First-principles data

With r2SCAN meta-GGA, we obtain for In3O6Sn in R-3 a DOS(EF) of 0.087 per eV per atom. With r2SCAN meta-GGA, we obtain for Au5Sc4Zr in P4/m a DOS(EF) of 0.62 per eV per atom.